Calculated properties

According to SCAN+rVV10, BiNb$_2$Te$_3$ (P-3m1) has a formation energy from the elements of 0.06 eV per atom.
At the PBEsol level, MgCdHg2S4 (P3m1) shows a formation energy from the elements of -0.59 eV per atom.
At the MACE-MPA-0 (machine-learned potential) level, Zr$_2$NiAu (Pmc2$_1$) shows a formation energy from the elements of -0.43 eV per atom.
As measured, Ba3Al2O6 (Pa-3) has a formation enthalpy of -3508.3 kJ/mol, or -3.3056 eV/atom (298 K). At the BLYP level, Ba$_3$Al$_2$O$_6$ (I4/mmm) (remark: doubtful: it includes the strain energy of another functional's geometry) shows a formation energy from the elements of -2.83 eV per atom.
At the r²SCAN level, CaLaMn$_4$As$_4$ (P4/mmm) shows a formation energy from the elements of -0.78 eV per atom.
According to rSCAN, CoReAs$_2$ (P6$_3$/mmc) (remark: doubtful: it includes the strain energy of another functional's geometry) has a formation energy from the elements of 0.03 eV per atom.
According to MACE-MPA-0 (machine-learned potential), Lu$_6$Al$_2$O (Fm-3m) has a formation energy from the elements of -0.88 eV per atom.
According to PBEsol, Cs2PdMgBr6 (I4/mmm) has a formation energy from the elements of -1.37 eV per atom.
According to WC, TaWNbC$_3$ (P3m1) (remark: doubtful: it includes the strain energy of another functional's geometry) has a formation energy from the elements of -0.39 eV per atom.
At the TM level, cubic perovskite SrNbO$_3$ shows a formation energy from the elements of -2.95 eV per atom.
According to r²SCAN, CoNi$_2$ (C2/m) (remark: doubtful: it includes the strain energy of another functional's geometry) has a formation energy from the elements of -0.01 eV per atom.
According to PET-OMat-S (machine-learned potential), Ni$_4$CuSe$_8$ (F-43m) has a formation energy from the elements of -0.26 eV per atom.
According to PBEsol, brownmillerite barium indium oxide has a formation energy from the elements of -2.17 eV per atom.
According to r²SCAN, AgCdInSe3 (Cm) (Cm order with 57% unlike pairs) has a formation energy from the elements of -0.59 eV per atom.
According to r²SCAN, C$_{14}$H$_{12}$N$_2$O$_4$ (P-1) (remark: doubtful: it includes the strain energy of another functional's geometry) has a formation energy from the elements of -0.30 eV per atom.
According to r²SCAN, YGaI (P-3m1) (remark: doubtful: it includes the strain energy of another functional's geometry) has a formation energy from the elements of -1.31 eV per atom.
At the MS-B86bl level, CoNi2In (P4/mmm) shows a formation energy from the elements of 0.01 eV per atom.
At the LDA level, RbHg2ScTe4 (I222) shows a formation energy from the elements of -0.56 eV per atom.
At the r²SCAN level, CuGa2Te4 (P-42m) shows a formation energy from the elements of -0.30 eV per atom.
At the LDA level, Cu2HgSnSSe3 (Amm2) (remark: doubtful: it includes the strain energy of another functional's geometry) shows a formation energy from the elements of -0.22 eV per atom.
At the vdW-DF3-opt1 level, InAlNSb (P3m1) (remark: doubtful: it includes the strain energy of another functional's geometry) shows a formation energy from the elements of -0.21 eV per atom.
At the r²SCAN level, CuFePb (P4/nmm) shows a formation energy from the elements of 0.26 eV per atom.
At the MACE-MPA-0 (machine-learned potential) level, Ta$_2$TiSiC$_4$ (P3m1) (P3m1 order with 30% unlike pairs) shows a formation energy from the elements of -0.09 eV per atom.
At the PET-OMat-S (machine-learned potential) level, Ag$_4$SnSiS$_6$ (Cm) shows a formation energy from the elements of -0.30 eV per atom.